Calculations on the (42-3) surface of intermetallic V$_8$MoCr$_2$ (C2/m) with DFT (r2SCAN) yield a specific surface energy of 2.80 J/m².

Calculations on the (001) surface of Sc$_4$AsTe$_3$ (I4/mmm) with r2SCAN+rVV10 yield a specific surface energy of 0.62 J/m².

With r2SCAN+rVV10, we obtain for the (100) surface of SnAg$_2$TeS$_2$ (Cmc2$_1$) a specific surface energy of 0.31 J/m².

With DFT (r2SCAN), we obtain for the (211) surface of Mn12Fe17 (I-43m) a specific surface energy of 1.98 J/m².

Calculations on the (001) surface of Te$_2$O$_5$ (P2$_1$) with DFT (r2SCAN) yield a specific surface energy of 0.54 J/m².

Calculations on the (110) surface of CaGeN (P4/nmm) with r2SCAN+rVV10 yield a specific surface energy of 0.71 J/m².

With r2SCAN+U, we obtain for the (221) surface of NiSO4 (Cmcm) a specific surface energy of 0.83 J/m².

With DFT (r2SCAN), we obtain for the (010) surface of scandium nickel silicide (ScNi$_4$Si) (Cmmm) (spin polarization neglected) a specific surface energy of 2.14 J/m².

Calculations on the (0001) surface of sodium actinium sulfide (NaAcS$_2$) (R-3m) with r2SCAN+rVV10 (remark: may be polar) yield a specific surface energy of 1.19 J/m².

Calculations on the (10-13) surface of intermetallic Nb$_4$Fe$_3$ (P6/mmm) with DFT (r2SCAN) yield a specific surface energy of 2.63 J/m².

Calculations on the (10-12) surface of intermetallic Zr$_2$MnFe$_3$ (P6$_3$/mmc) with DFT (r2SCAN) yield a specific surface energy of 2.35 J/m².

Calculations on the (103) surface of HfVW (Imma) with DFT (r2SCAN) yield a specific surface energy of 2.68 J/m².

With DFT (r2SCAN), we obtain for the (131) surface of titanium gallium antimonide (Ti$_{10}$Ga$_3$Sb$_3$) (Fmm2) a specific surface energy of 1.74 J/m².

With DFT (r2SCAN), we obtain for the (331) surface of Mn2VAl (Fm-3m) a specific surface energy of 2.15 J/m².

With r2SCAN+rVV10, we obtain for the (12-1) surface of kolbeckite (ScPO$_4$·2H$_2$O) a specific surface energy of 0.64 J/m².

Calculations on the (100) surface of orthorhombic YFeO3 (Pnma) with r2SCAN+U yield a specific surface energy of 1.36 J/m².